DFT results

1. interstitial H in amorphous Al-Sn-Zn oxide (Al:Sn:Zn = 1:2:4), charge -1, as a hydroxyl whose O is bonded to Zn at 2.07 Å, Sn at 2.08 Å, with the next O 1.83 Å from H: DFT-r2SCAN (remark: a learned potential made the glass; this method's wavenumbers just missed their lab check) harmonic O-H stretching frequency 3510 1/cm, d_O-H 0.975 Å, QB(H) 0.61 e
2. β-gallia, C–Ti complex (CO–TiGa), charge -1, on the O site with 4 Ga at 1.87 to 2.07 Å and the Ga site with 6 O at 1.94 to 2.07 Å, atom: C with 3 Ga at 1.88 to 2.00 Å and 1 Ti at 1.93 Å, part of the defect: HSE06 ΔSCF on r2SCAN geometries (remark: such values missed their lab check) C 1s core-level binding energy shift relative to interstitial C in charge state +4 -11.91 eV
3. In-Ga-Zn oxide (amorphous, 1:3:2 metal atomic ratio), O atom (bonded to 1 In and 2 Ga; 3.61 Å from the defect) at interstitial H (charge +1; as a hydroxyl; nearest metals Ga at 2.3 Å, Zn at 2.4 Å, Zn at 2.5 Å, Zn at 2.7 Å and Ga at 2.9 Å): HSE06 on r2SCAN geometries (remark: such values missed their lab check; a learned potential made the glass; includes a lasting rearrangement of the glass) ¹⁷O quadrupole coupling C_Q (eQV_zz/h) 5.24 MHz
4. CH2OH* dissociation to HCHO* + H* at the (100) surface of rhodium: rev-vdW-DF2 (remark: not checked against measurements) reaction energy with each species adsorbed separately -0.49 eV
5. H_i near the Al2O3/In0.5Ga0.5As(110) interface, 0.1 Å into the In0.5Ga0.5As from interface 2, the lower (110) face of In0.5Ga0.5As against Al2O3, bonded to 1 As at charge +1, bonded to 1 Ga at charge -1: DFT-r2SCAN (remark: one site in one model; one charge is only metastable; its depth differs with its charge; the same calculation in HSE06 missed its lab check) trap energy ET − EV for the +1/0 transition, with respect to the In0.5Ga0.5As valence band 0.88 eV, trap energy ET − EV for the +1/-1 transition, with respect to the In0.5Ga0.5As valence band 0.36 eV
6. F⁻-mediated splitting of SiF3-OSiH3 (SiO2 model cluster) at its Si–O bond under aqueous conditions, 1 additional explicit water molecule(s), etchant 1 mol/L, associative pathway: PBE0-D3(BJ)/SMD//B3LYP-D4 (remark: this method missed its lab check; with so few waters the separated reactants lie too high, so the etchant seems too reactive) Gibbs energy change ΔG for forming the prereaction complex from the separated reactants at 25 °C 27.7 kJ/mol, ΔG for forming the first intermediate, an adduct, from the separate reactants at 25 °C -46.9 kJ/mol, ΔG(separated reactants → TS2) for Si–F bond formation with transfer of H at 25 °C 21.6 kJ/mol, Gibbs free energy of the second intermediate (adduct) relative to the separated reactants at 25 °C -47.6 kJ/mol, ΔG(TS3, H transfer) vs. separated reactants at 25 °C 5.4 kJ/mol, Gibbs free energy of the third intermediate (adduct) relative to the separated reactants at 25 °C -24.1 kJ/mol
7. Al(CH3CH(CH2)CH3)3 adsorbed on Al/Sc-terminated Al3Sc(111) precovered with 6.9 Br per nm², slab cell with a surface area of 2.03 nm²: r2SCAN+rVV10//rev-vdW-DF2 (remark: the same calculation in rev-vdW-DF2 missed its lab check on clean surfaces) adsorption energy E_ads (negative = bound) -0.82 eV
8. reaction Cu(acac)2* → Cu(acac)* + acac* on Al-terminated θ-CuAl2(001) precovered with 1.1 acac per nm², 1.83 nm² cell, acac: acetylacetonate: harmonic transition-state theory on r2SCAN+rVV10//rev-vdW-DF2 (remark: the same calculation in rev-vdW-DF2 missed its lab check on clean surfaces' barriers; it may split as it lands; the saddle has no imaginary mode on a rigid slab; may be too fast, as any rise to the separated fragments isn't counted) log10 of the rate constant of the forward reaction in s⁻¹ at 200 °C 10.4, log10 of the rate constant of the forward reaction in s⁻¹ at 300 °C 10.7, log10 of the rate constant of the forward reaction in s⁻¹ at 400 °C 11.0
9. sapphire (aluminium oxide), La–vacancy complex (LaAl–VO), N↑ − N↓ equivalent to 0 μB at q = +2 and 1 μB at q = +1, higher-lying local minimum at q = +2: DFT-HSE06 (2+/1+) charge transition level above the VBM 3.87 eV, (2+/1+) charge transition level below the CBM 4.24 eV
10. bare Ir(111), band of the twist of CH2 bonded to two C (mixed with the bend of CH bonded to two C and Ru; wag of CH2 bonded to C and Ir; the lower in wavenumber of 2 such; one mode per cell) at the reacting site after the step Ru(EtCp)2 → C14H17Ru* + H* (Ru(EtCp)2 dissociates at a C-H bond of an ethyl's CH3), 1.0 nm² cell: rev-vdW-DF2 (remark: not checked against measurements; the product may have lower forms) per-cell infrared absorption intensity for light polarized normal to the surface 0.2 km/mol
11. InP (indium monophosphide), substitutional Pt impurity at the In site (PtIn), charge +1, spin 1, about Cs symmetry, nucleus: In with 4 P at 2.55 to 2.60 Å, 4.15 Å from the atom with the most spin, mean of 2 alike: PBEsol on HSE06 geometries (remark: the ground state is unsure) Voronoi spin population of the atom 0.022 electrons
12. In-Ga-Zn oxide (amorphous, 1:4:1 metal atomic ratio), In atom (with a share of the trapped electrons; neighbours O at 2.14, 2.23, 2.35 and 2.62 Å; nearest metal Zn at 2.90 Å; 4.02 Å from the defect) at interstitial H (charge -1; as a hydroxyl; nearest metals Zn at 2.4 Å, Ga at 2.5 Å, In at 2.6 Å, Zn at 2.7 Å and Zn at 2.7 Å): HSE06 ΔSCF on r2SCAN geometries (remark: not checked against measurements; a learned potential made the glass; it may ionize in a larger cell; metals trap two of the electrons, and in HSE06 such forms are almost never as stable as charge +1; without the cell's charged background, about 0.2 eV higher per unit of positive charge) In 3d core-level shift (CLS) from the mean In binding energy in the pristine film -0.93 eV
13. In-Ga-Zn oxide (amorphous, 1:1:4 metal atomic ratio), In atom (with a share of the trapped electrons; neighbours O at 2.13, 2.13 and 2.18 Å; nearest metal Ga at 2.65 Å; 3.42 Å from the defect) at interstitial H (charge -1; as a hydroxyl; nearest metals Zn at 2.5 Å, Zn at 2.7 Å, Zn at 2.8 Å, Zn at 2.8 Å and Ga at 3.0 Å): DFT-r2SCAN (remark: not checked against measurements; a learned potential made the glass; metals trap two of the electrons, and in HSE06 such forms are almost never as stable as charge +1; without the cell's charged background, about 0.2 eV higher per unit of positive charge; with the core hole its sign may differ) ΔEB(In 1s, initial state) with respect to the pristine-film In average 0.62 eV, initial-state In 1s core-level binding energy shift relative to the same atom in the defect-free structure 0.09 eV
14. O vacancy close to the GaN(0001)/Al2SiO5 interface, 3.0 Å into the amorphous Al2SiO5 from interface 1, the Ga face, (0001), of GaN against Al2SiO5, total charge 0, reaction: the O vacancy + H2 → 2 H on its cations: DFT-r2SCAN (remark: one path at one site in one model; may include a change elsewhere in the stack; not checked against measurements) energy barrier from the initial state to the transition state 0.81 eV, reverse barrier 1.35 eV, EFS − EIS -0.55 eV
15. the reaction CH3CH2I* → CH3CHI* + H* on Ru(0001) precovered with 9.8 CO per nm², 1.02 nm² cell: RPBE//rev-vdW-DF2 (remark: not checked against measurements; an adsorbed state may be short-lived) reaction energy with each species adsorbed separately 1.43 eV
16. cubic Y2O3 (space group Ia-3), Hf on Y's site next to N on O's site, charge -1, spin 1/2, on the Y site with 6 O at a mean 2.28 Å, about C1 symmetry, nucleus: O with 4 Y at 2.22 to 2.29 Å, 4.16 Å from the atom with the most spin: DFT-HSE06 spin-up minus spin-down p occupation in the atom's PAW sphere 0.013 electrons
17. ZrO2 with the monoclinic P21/c structure and dual cation substitution by Ba (3.12%) and Mo (3.12%), zero pressure, one Zr30BaMoO64 SQS: HSE06 on r2SCAN+rVV10 geometries (remark: not checked against measurements) ΔE_HOMO relative to the polar Pca2_1 phase, aligned at the anions 0.07 eV, conduction band minimum relative to that of the polar Pca21 phase (aligned at the anions) -0.16 eV
18. amorphous In-Zn oxide (In:Zn = 2:1), In atom (bonded to 6 O; 3.33 Å from the defect) at an O vacancy (charge +2; the missing O was bonded to 4 In; nearest metals In at 2.1 Å, In at 2.3 Å, In at 2.5 Å, In at 2.6 Å and In at 3.3 Å): LAK on r2SCAN geometries (remark: such values missed their lab check, which had only other elements; a learned potential made the glass) ¹¹⁵In nuclear quadrupole coupling constant (C_Q) 206 MHz
19. pristine Ni(111), ordered monolayer of the amine C18H39N (R-NH2 → RNH2*, R = octadecyl), packing density 4.81 molecules/nm², 1 per supercell: rev-vdW-DF2 (remark: this kind of calculation missed its lab check; such changes were mostly too negative) work function change upon coating -3.15 eV
20. β-Si3N4(10-10) slab, initially clean, following replacement of nitrogen by bromine (4.5 N nm⁻², 3 Br for each), 1.32 nm² slab cell: rev-vdW-DF2//r2SCAN+rVV10 (remark: a rebuilt layer, which a real surface needn't reach) shift of the vacuum level from the unmodified surface, relative to the potential deep in the slab -0.12 eV
21. amorphous SiO2 with 4.1 OH per nm², band of the bend of OH bonded to Si (the lower in wavenumber of 2 such; 2 modes per cell) at the reacting site after the step O-H* + SiMe3(OMe) → O-SiMe2(OMe)* + CH4, 1.5 nm² cell: r2SCAN+rVV10 (remark: such values missed their lab check in r2SCAN+rVV10; one small patch, and a learned potential made the glass; the product may have lower forms) position of the band's lowest-lying mode in the harmonic approximation 1062 1/cm, highest harmonic normal-mode frequency within the band 1095 1/cm
22. the aqueous cleavage of the Si-O bond of SiF-O at a corner of the cage Si4O6, whose other corners bear H (a cluster model of SiO2) by water (helped by H3PO4), 3 further explicit waters, etchant at 1 mol/L, associative path: PBE0-D3(BJ)/SMD//B3LYP-D4 (remark: this method missed its lab check; the change with temperature is unreliable) log10 of the pseudo-first-order Eyring rate constant per bond in s⁻¹ at 80 °C and 1 mol/L etchant 5.9, log10 of the pseudo-first-order Eyring rate constant per bond in s⁻¹ at 160 °C and 1 mol/L etchant 5.3
23. indium gallium oxide (amorphous, 1 In per 1 Ga), O atom (neighbours Ga at 2.00 Å (which has 4 O), In at 2.15 Å (5 O), In at 2.24 Å (6 O), In at 2.39 Å (6 O); 2.19 Å from the defect) at an O vacancy (charge +2; the missing O was bonded to 1 In and 3 Ga; nearest metals Ga at 2.2 Å, Ga at 2.3 Å, Ga at 2.3 Å, In at 2.7 Å and Ga at 3.0 Å), broadened by 1 eV, energy scale aligned to the experimental peak of ZnO: LAK with a full core hole on r2SCAN geometries (remark: such values missed their lab check; a learned potential made the glass) O K-edge onset energy (σ = 0.25 Mb) 531.46 eV, center of gravity of the O K-edge absorption from 528 to 548 eV 538.43 eV, energy position of peak 1 of 3 in the O K-edge X-ray absorption near-edge structure 532.8 eV, O K-edge absorption peak energy (2nd of 3 peaks) 536.3 eV, energy position of peak 3 of 3 in the O K-edge absorption spectrum 540.3 eV
24. HfZrO4 (hafnium zirconate) (space group No. 7), substitutional N impurity at the O site (NO), on the O sublattice with 2 Hf and 1 Zr neighbours, average bond length 2.11 Å, total magnetization 1 μB for q = +2 and 0 μB for q = +1, in a metastable structure at q = +1: HSE06 + one-dimensional multiphonon theory (remark: the host also self-traps holes; such values missed their lab check badly, and real capture can be far faster) σp (direct multiphonon, 300 K, q = +1) 6.2e-19 cm², σp (direct multiphonon, 150 K, q = +1) 6.1e-20 cm², σp (direct multiphonon, 450 K, q = +1) 2.6e-18 cm², direct multiphonon rate coefficient for hole capture at room temperature into the defect with initial charge q = +1 4.6e-12 cm³/s, apparent activation energy Eσ for hole capture at charge +1, from the cross-section near 300 K 0.09 eV
25. gallium zinc oxide (amorphous, 2 Ga per 1 Zn), O atom (bonded to 1 Ga and 2 Zn at 1.83 to 1.98 Å), pristine, quenched model 6: DFT-r2SCAN (remark: such values missed their lab check; a learned potential made the glass) ¹⁷O quadrupole coupling C_Q (eQV_zz/h) 5.31 MHz, asymmetry ηQ of the quadrupole coupling tensor 0.52
26. otherwise hydrogen-terminated diamond(111), reaction NH3(g) → NH2* + H* (dissociative adsorption) at two neighbouring top atoms (bare C and bare C), in-plane supercell area 0.88 nm²: rev-vdW-DF2//r2SCAN+rVV10 (remark: r2SCAN+rVV10 missed its lab check on barriers; a spin crossing wasn't calculated; its electronic state is in doubt) Ea from the adsorbed state 0.43 eV, reverse barrier 3.54 eV
27. hydroxylated MgO(111), with 13.1 bridging OH per nm², after adsorbing 4.4 HCl per nm², 0.92 nm² cell: r2SCAN+rVV10 (remark: a rebuilt layer, which a real surface needn't reach) mean QTAIM (Bader) atomic charge in the starting surface, surface Mg subsequently bonded to 1 added Cl 1.75 e, q_Mg from Bader analysis, averaged over surface Mg with 1 bonded added Cl, after modification 1.74 e, avg. Mg-O back bond length, surface before modification, intact bonds, surface Mg with 1 added Cl 2.067 Å, mean Mg–O back-bond length after modification, intact back bonds of surface Mg bonded to 1 added Cl 2.052 Å
28. HCO* dissociation to CO* + H* on the Ti5Si3(0001) surface exposing both Si and Ti: harmonic transition-state theory on r2SCAN+rVV10//rev-vdW-DF2 (remark: the same calculation in rev-vdW-DF2 missed its lab check on barriers; run without spin, with rev-vdW-DF2's change with spin added; the program warned about an electronic state) log10 of the rate constant of the forward reaction in s⁻¹ at 200 °C 2.5, log10 of the rate constant of the forward reaction in s⁻¹ at 300 °C 4.4, log10 of the rate constant of the forward reaction in s⁻¹ at 400 °C 5.8, log10 of the reverse rate constant in s⁻¹ at 300 °C, per site at unit coverages -1.6
29. Al2Ti (space group No. 65), N–vacancy complex (N_i–V_Al), V_Al(4j), a shorter than b: RPBE + defect scattering theory (remark: not checked against measurements) isotropic average of the dilute-limit defect resistivity per at.% 34.4 μΩ cm per at.%
30. rupture of the In-N linkage in the InF2(H2O)-NHIn(OH)2(H2O) cluster (a model of InN) by H2O2 with its O-O bond intact, in water, with 3 extra explicit water molecules and 1 M etchant, route where the new group first attaches to the metal: PBE0-D3(BJ)/SMD//B3LYP-D4 (remark: this method missed its lab check; the change with temperature is unreliable; the metal has fewer neighbors than in many solids, so may react far more easily than its film; the metal may hold too few waters; ωB97M-V's barriers on metals are below measured ones; forms with a further bridge, which can be much lower, were left out) log10 of the pseudo-first-order Eyring rate constant per bond in s⁻¹ at 80 °C and 1 mol/L etchant 3.2
31. Si42C10O64 model of amorphous silicon oxycarbide containing 9 at.% carbon and no hydrogen, reaction Si-O + H2S → Si-SH + H-O of one molecule with one Si-O bond, one bond selected for low TS and product energies, r = 1.67 Å, CN(attacked Si) = 4 O, CN(leaving O) = 2 Si, angle at the leaving atom 133°: PBE0-D3(BJ) on r2SCAN+rVV10 geometries (remark: not checked against measurements; the glass is a bond-switching model) insertion energy of the intact molecule from the gas phase to a site beside the bond in the empty glass -0.50 eV
32. NbC (space group Fm-3m), Hf migration by the vacancy mechanism, on Nb's site, paired with a vacancy of Nb: DFT-r2SCAN (remark: not checked against measurements) impurity–vacancy binding energy (positive if attractive) -0.03 eV